Simulation summary

IrPTe (P2_13)
functional: r²SCAN
DOS effective mass m_d* of the conduction band: 0.70 m₀
effective density of states at the conduction band edge at 300 K: 1.5e+19 per cm³
gap to the next-higher conduction band: 0.59 eV
m_h*: 0.39 m₀
density-of-states mass m_d* for holes: 2.1 m₀
VB effective density of states at 300 K: 7.7e+19 per cm³

Mn2HgCs3Cl9 (R-3m)
functional: r2SCAN+SOC
magnetocrystalline anisotropy constant: 0.017 MJ/m³
MAE: 0.022 meV per magnetic atom